We ran Vashishta (force field) on β-tridymite silicon(IV) oxide (space group P63/mmc) (under +2.4% shear between [1-100] and [0001]) and found that its total energy per atom referenced to zero strain is 0.632 meV per atom and its shear stress τ is 0.493 GPa.
When strontium indium oxide (space group Ama2) (-0.75% isotropic strain within the (001) plane) is calculated with PET-OMAD-S+D3(BJ) (machine-learned potential), the total energy per atom referenced to zero strain is 0.685 meV per atom and the avg. in-plane stress (+ = tension) is -0.918 GPa.
We ran DFT-r2SCAN on La2Zr2O7 (space group C2/m) (+3% biaxial strain in the (001) plane) and found that its total energy per atom referenced to zero strain is 14.25 meV per atom and its avg. in-plane stress (+ = tension) is 4.112 GPa.
When Ni4Cu3Zn (space group I4/mmm) (-1.6% isotropic strain within the (100) plane) is calculated with MACE-MPA-0 (machine-learned potential), the total energy per atom referenced to zero strain is 6.110 meV per atom and the avg. in-plane stress (+ = tension) is -5.489 GPa.
When Ca2Ir2Al (space group Immm) (ε_[001] = +0.75%, uniaxial) is calculated with MACE-MPA-0 (machine-learned potential), the total energy per atom referenced to zero strain is 0.411 meV per atom and the uniaxial tensile stress (negative in compression) is 0.833 GPa.
When ZrAs2O6F2 (space group P-3m1) (ε_[0001] = +1.2%, uniaxial) is calculated with SevenNet-0+D3(BJ) (machine-learned potential), the total energy per atom referenced to zero strain is 0.121 meV per atom and the uniaxial tensile stress (negative in compression) is 0.203 GPa.
When stannite copper cadmium tin sulphide (space group I-42m) (ε_[110] = +0.5%, uniaxial) is calculated with DFT-r2SCAN, the total energy per atom referenced to zero strain is 0.101 meV per atom and the uniaxial tensile stress (negative in compression) is 0.378 GPa.
We ran SevenNet-0 (machine-learned potential) on lithium niobate-type magnesium titanium trioxide (ε_[1-100] = +2.25%, uniaxial) and found that its total energy per atom referenced to zero strain is 2.962 meV per atom and its uniaxial tensile stress (negative in compression) is 3.936 GPa.
We ran PET-MAD-S 1.6 (machine-learned potential) on Hf2ScN (space group P63/mmc) (+1.5% isotropic strain within the (10-10) plane) and found that its total energy per atom referenced to zero strain is 6.444 meV per atom and its avg. in-plane stress (+ = tension) is 3.792 GPa.
When Y4CoCuS2 (space group Amm2) (+1.5% isotropic strain within the (001) plane) is calculated with SevenNet-0 (machine-learned potential), the total energy per atom referenced to zero strain is 3.857 meV per atom and the avg. in-plane stress (+ = tension) is 1.927 GPa.
We ran DFT (LDA) on a 2D sheet of PbFI (in-plane uniaxial ε = +1%, ⊥ shortest lattice translation) and found that its total energy per atom referenced to zero strain is 0.428 meV per atom and its uniaxial membrane stress (negative in compression) is 0.482 N/m.
We ran DFT-r2SCAN on alpha-diboron trioxide (space group P3121) (ε_[0001] = +1.5%, uniaxial) and found that its total energy per atom referenced to zero strain is 0.085 meV per atom and its uniaxial tensile stress (negative in compression) is 0.819 GPa.
We ran BLYP on Sr3CaSe4 (space group Pm-3m) (+3.38% shear strain between [110] and [001]) and found that its total energy per atom referenced to zero strain is 2.554 meV per atom and its shear stress τ is 0.771 GPa.
When Ag2ZnSnSTe3 (space group Cm) (-1% isotropic strain within the (001) plane) is calculated with DFT-r2SCAN, the total energy per atom referenced to zero strain is 0.924 meV per atom and the avg. in-plane stress (+ = tension) is -0.496 GPa.
When orthorhombic SrCuO2 (ε_[001] = -2.4%, uniaxial) is calculated with CHGNet 0.3.0 (machine-learned potential), the total energy per atom referenced to zero strain is 3.269 meV per atom and the uniaxial tensile stress (negative in compression) is -3.067 GPa.
When Mo3S4 (space group R-3) (under +3% shear between [11-20] and [0001]) is calculated with DFT-r2SCAN, the total energy per atom referenced to zero strain is 1.945 meV per atom and the shear stress τ is 1.078 GPa.
We ran PET-OMat-S (machine-learned potential) on Pb3STe2 (space group Immm) (+3% biaxial strain parallel to (010), zero out-of-plane strain) and found that its total energy per atom referenced to zero strain is 18.92 meV per atom and its avg. in-plane stress (+ = tension) is 2.831 GPa.
We ran DFT (LDA) on In3GaAs2Sb2 (space group Fmm2) (-0.75% isotropic strain within the (001) plane) and found that its total energy per atom referenced to zero strain is 0.804 meV per atom and its avg. in-plane stress (+ = tension) is -0.597 GPa.
We ran DFT-PBEsol on Pd2Pt2Al (space group I4/mmm) (+3% uniaxial strain along [100]) (remark: doubtful) and found that its total energy per atom referenced to zero strain is 4.425 meV per atom.
We ran PET-MAD-S 1.6 (machine-learned potential) on La3CuZrS7 (space group P63) (-1.2% isotropic strain within the (10-10) plane) (remark: doubtful) and found that its total energy per atom referenced to zero strain is 1.612 meV per atom and its avg. in-plane stress (+ = tension) is -0.840 GPa.
We ran PET-OMAD-S (machine-learned potential) on double perovskite strontium aluminum niobate (ε_[111] = +3.6%, uniaxial) and found that its total energy per atom referenced to zero strain is 12.38 meV per atom and its uniaxial tensile stress (negative in compression) is 9.319 GPa.
We ran CHGNet 0.3.0 (machine-learned potential) on NaRuBiSbO6 (space group R3) (+2.4% isotropic strain within the (0001) plane) and found that its total energy per atom referenced to zero strain is 6.956 meV per atom and its avg. in-plane stress (+ = tension) is 3.458 GPa.
When Zn4S2SeTe (space group P3m1) (ε_[0001] = +1%, uniaxial) is calculated with Stillinger-Weber (force field), the total energy per atom referenced to zero strain is 0.709 meV per atom and the uniaxial tensile stress (negative in compression) is 0.987 GPa.
When Ag3GeF7 (space group R3m) (ε_[11-20] = -3%, uniaxial) is calculated with DFT-PBEsol, the total energy per atom referenced to zero strain is 1.489 meV per atom and the uniaxial tensile stress (negative in compression) is -1.389 GPa.